First-principles data

HSE06 predicts that BaSrGeO4 (P2_1/m) has a calculated largest E_g near the Fermi energy of 5.451 eV and a calculated E_gap (HOMO-LUMO) of 5.451 eV.